Computed values

one Ni atom on free-standing monolayer h-BN with a single B vacancy whose 3 rim atoms are replaced by O
functional: RPBE on r2SCAN+rVV10 geometries
remark: the same calculation in r2SCAN+rVV10 missed its lab check; an electronic state is unsure
transition-state energy for penetration relative to the free atom: 1.03 eV
relative energy of the pass-through transition state (zero: adatom on pristine sheet): 1.46 eV

β-phase Si3N4(0001) covered by 6.0 OH and 6.0 NH per nm², reaction O-H* + butanal → O-(butanal·H)*, surface cell area 1.50 nm²
functional: ωB97M-V//r2SCAN+rVV10
remark: not checked against measurements; the slab has a lower form
reaction energy to the adsorbed products, relative to the separated reactants: -0.93 eV

borophosphosilicate glass (BPSG) with 3 B and 2 P atoms per 14 Si atoms (Si28B6P4O75 cell), reaction P=O + H2O → P(OH)-OH of one molecule with one P=O bond, at one 1.45 Å bond picked as typical, with the attacked P bonded to O at 1.45, O at 1.57, O at 1.57 and O at 1.58 Å, and the double bond's O to P at 1.45 Å, the 1st of 2 such
functional: r2SCAN+rVV10
remark: not checked against measurements; the glass is a bond-switching model; other bonds change too
pre-reactive complex energy relative to the separated reactants (free molecule and empty glass): -0.63 eV

the reaction IrF6* → IrF5* + F* on Ir(111) precovered with 7.8 Si per nm², 1.03 nm² cell
functional: rev-vdW-DF2
remark: this method missed its lab check on clean surfaces' barriers; the surface itself rearranges; an adsorbed state may be short-lived; it may split as it lands; further bonds break past the saddle
energy barrier for the surface reaction from the adsorbed initial state: 0.00 eV

CH3NC(CH3)NCH2 on the (0001) surface of ruthenium
functional: optB88-vdW//rev-vdW-DF2
remark: the same calculation in rev-vdW-DF2 missed its lab check on binding energies
ΔG of adsorption at 200 °C and a pressure of 10 Pa, harmonic adsorbate model: -1.87 eV
ΔG of adsorption at 300 °C and a pressure of 10 Pa, harmonic adsorbate model: -1.57 eV
ΔG of adsorption at 400 °C and a pressure of 10 Pa, harmonic adsorbate model: -1.27 eV

Si(001) with an overlayer of Si3N4, N atom (bonded to 2 Si at 1.63 to 1.65 Å with an angle of 127°; 0.0 Å from the defect's centre; 0.3 Å into the amorphous Si3N4 from the interface) at an N dangling bond (backed by two Si) (charge -1; 0.3 Å into the amorphous Si3N4 from the interface) in a stack
functional: r2SCAN ΔSCF on HSE06 geometries
remark: atoms' shifts narrowly missed their lab check; one small model of the interface
ΔEB(N 1s) referenced to the average line position inside the a-Si3N4 layer without the defect: -2.57 eV

Si-N bond breaking by F⁻ (aqueous, SiO_xN_y cluster model Si(OSiH3)3-NHSiH3), extra explicit waters: 3, etchant: 1 M, mechanism: associative
functional: r2SCAN-D4/SMD//B3LYP-D4
remark: this method missed its lab check
Gibbs free energy of association of the separated reactants into the reactant complex at 25 °C: 24.0 kJ mol⁻¹
Gibbs free energy of the first transition state (Si-O bond formation and H transfer) relative to the separated reactants at 25 °C: 71.5 kJ mol⁻¹
Gibbs free energy of the first intermediate (adduct) relative to the separated reactants at 25 °C: 56.3 kJ mol⁻¹
ΔG(TS2, 2 H transfers) vs. separated reactants at 25 °C: 67.2 kJ mol⁻¹
G(INT2, adduct) − G(separated reactants) at 25 °C: 26.2 kJ mol⁻¹
relative Gibbs energy of the third transition state (Si-F bond formation, 25 °C, separated reactants = 0): 62.9 kJ mol⁻¹

Al-terminated C2/m CuAl(001) roughened by a half-monolayer strip of its own atoms between two straight steps, cut with its top layer 0.22 Å above the next (Al) layer, termination variant 1, steps about 12.0 Å apart, 97 Å² surface cell, cell with β = 125°
functional: r2SCAN + Boltzmann transport
remark: this method missed its lab check on pure metals; the bare face reconstructs in a wider cell
non-specularity 1 − p of electron scattering (0 if specular): 0.716
direction-averaged (ρ − ρ_bulk)·d per surface of a thick film: 16.78 μΩ cm nm
product of film thickness and extra resistivity from each surface of a thick film, in the [010] direction along the step edges: 7.68 μΩ cm nm
size-effect resistivity increase × thickness for one surface (thick film, J ∥ [100], J ⊥ steps): 25.66 μΩ cm nm

amorphous oxide with a metal composition of In:Ga:Zn = 4:2:3, O atom (neighbours Zn at 1.94 Å (which has 4 O), In at 2.05 Å (5 O), In at 2.16 Å (5 O)), pristine structure from quench run 1, 1 eV line broadening, absolute energy scale set by the measured peak of ZnO
functional: r2SCAN with half a core hole
remark: such values missed their lab check; a learned potential made the glass
energy of the 5th of 5 peaks in the oxygen K-edge X-ray absorption spectrum: 546.0 eV

thermal ABC-type ALD of Al3Ti (A = TiBr4, B = Al(CH3)3, C = H2) on Al-terminated Al3Ti(110), doses: 10 Pa for 2 s then 100 Pa for 10 s then 100 Pa for 10 s, with 5 s purges
functional: a mean-field microkinetic model on rev-vdW-DF2 (worse than guessing on published processes)
remark: this model missed its lab check; saturation is unsure, as dense layers rebuild the surface; etching, with solid C favoured; that may be false, as this functional puts deposition too far uphill; the amount may depend on the film's assumed reach; the co-reactant alone keeps depositing its own metal
net Al atom uptake per ALD cycle at 400 °C: -5.2 atoms/nm²
net Ti atom uptake per ALD cycle at 400 °C: -1.7 atoms/nm²

wurtzite-type Al0.67Sc0.33N(0001) capacitor with Al-terminated RhAl(001) electrodes at zero bias, monodomain layer 8 cation planes thick, lower-fraction cation ordered into zigzag chains, abrupt junctions, RhAl (CsCl prototype) strained to be commensurate with the layer
functional: RPBE on r2SCAN+rVV10 geometries
remark: not checked against measurements; the electrode is strained by up to 5.3%
out-of-plane electric field Ez inside the film (negative if antiparallel to P): 5.9 MV/cm

gas-phase formation of RhH(CO)2 and AlH2Cl from RhCl(CO)2 and AlH3 via ligand exchange
functional: ωB97X-D3(BJ)
298 K reaction entropy at 1 bar: 22.1 J/(mol K)
ΔZPE_rxn: 2.4 kJ mol⁻¹

cyclo[C(C)CCHCHCHCH] adsorbed on Mo(110) precovered with 10.7 O per nm², supercell area of 1.12 nm²
functional: rev-vdW-DF2
remark: the layer has a lower arrangement that the search missed
net charge of the adsorbed species by Bader analysis: -1.21 e
change in surface work function after adsorption: -0.90 eV
top harmonic vibrational frequency of the adsorbed species: 3126 cm⁻¹

single gas-phase pair of neutral H and Y atoms, state: lowest found, energy reference: free atoms
functional: scalar-relativistic LDA
remark: not checked against measurements
V(r = 0.6 Å): 64.50 eV
V(r = 0.7 Å): 38.76 eV
V(r = 0.8 Å): 23.69 eV
V(r = 0.9 Å): 14.49 eV
V(r = 1 Å): 8.600 eV
V(r = 1.1 Å): 4.675 eV

Si(SiH3)3-H + HOCl reaction (aqueous Si-H oxidation, cluster model of Si), one-step oxidation, [etchant] = 1 M, 3 extra explicit H2O
functional: PBE0-D3(BJ)/SMD//B3LYP-D4
remark: this method missed its lab check
Gibbs free energy of association of the separated reactants into the reactant complex at 25 °C: 30.6 kJ mol⁻¹
Gibbs energy of the transition state relative to the separated reactants (Si-O forms, H-O forms, Si-H breaks, O-Cl breaks and 2 H transfers, 25 °C): 110.0 kJ/mol
relative Gibbs energy of the post-reaction complex (25 °C, separated reactants as zero): -317.3 kJ mol⁻¹

baddeleyite-type hafnium oxide, Mo_Hf center, most stable geometry for each charge state
functional: HSE
remark: the supercell may bias an open shell's anisotropy; not checked against measurements
lowest diagonal component of the elastic dipole tensor in its principal axes, for charge state +1 and a Fermi level at the valence band edge (positive if it swells the crystal): -10.3 eV
intermediate principal double-force moment of the defect (elastic dipole, positive = expansive), charge +1, Fermi level at the top of the valence band: -5.8 eV
most positive principal value of the elastic dipole tensor for charge state +1, Fermi level pinned at the VBM (positive for an expansive defect): -3.2 eV